Simulation summary

## orthorhombic zinc germanium nitride, (010) face, atoms: as cut
r2SCAN+rVV10 results
semilocal ionization energy: 6.08 eV
EA (semi-local DFT): 3.78 eV

## As₂Se₃ (arsenic triselenide) (P2₁/c), (010) face
HSE06, as a correction to r2SCAN+rVV10 results
HSE06 ionization potential: 5.44 eV
electron affinity χ calculated with HSE06: 3.74 eV

## Cd₃BeSe₄ (P4̄3m), Cu interstitial
r2SCAN+rVV10 results
remark: may include the filling of a band
binding energy of an extra copper atom to the host lattice: -2.18 eV

## olivine-type cadmium orthogermanate (Pnma)
HSEsol results
static k value: 9.0